crystal  space group  functional  remark  formation energy [eV per atom]
tetragonal Ba$_{2}$TiSnO$_{6}$  P4/mmm  DFT-PBEsol  -  -2.76
trigonal Nb$_{2}$Sn$_{3}$Te$_{10}$  P$\bar{3}$m1  BEEF-vdW  -  -0.15
tetragonal CdLa$_{5}$S$_{8}$  I$\bar{4}$  PET-OMat-S (machine-learned potential)  -  -1.94
tetragonal Ba$_{2}$Cu$_{2}$MnO$_{2}$Se$_{2}$  I4/mmm  AM05  doubtful: it includes the strain energy of another functional's geometry  -1.34